| compound | space group | case | method | ΔHf [eV per atom] |
|---|---|---|---|---|
| BiInO2 | No. 194 | - | r²SCAN+rVV10 | -1.42 |
| Sb2SeS2 | No. 11 | spin polarization neglected | HSE06+D3 | -0.21 |
| SrCu4As2 | No. 166 | - | r²SCAN+rVV10 | -0.42 |
| cubic Laves phase LuAl2 | No. 227 | - | r2SCAN meta-GGA | -0.54 |
| KCuZnTe2 | I-4m2 | - | r²SCAN+rVV10 | -0.62 |
| Dy2Se2S | No. 62 | - | r²SCAN+rVV10 | -2.24 |
| BaIn2I6 | No. 146 | - | r²SCAN+rVV10 | -1.03 |
| HfZrP | No. 62 | - | r2SCAN meta-GGA | -1.14 |